ωB97X-D3(BJ) run on gaseous PtS2⁻, doublet, anion of: platinum disulfide finished: shortest Pt–S bond length (central atom to ligand) = 2.115 Å, longest Pt(center)–S(ligand) distance = 2.137 Å, S–Pt–S interatomic angle = 180 deg